When GdFe4B (space group P6/mmm) is calculated with r2SCAN, the net magnetic moment μ is 0.23 Bohr magnetons per atom. We ran r2SCAN+rVV10 on hexagonal Bi5KTi3 (space group P6/mmm) and found that its net magnetic moment μ is 0.00 Bohr magnetons per atom. We ran r2SCAN on Ba3SrMg2Si4O14 (space group Cm) and found that its net magnetic moment μ is 0.00 Bohr magnetons per atom. When CeCrN2 (space group Pnma) is calculated with r2SCAN, the net magnetic moment μ is 0.00 Bohr magnetons per atom.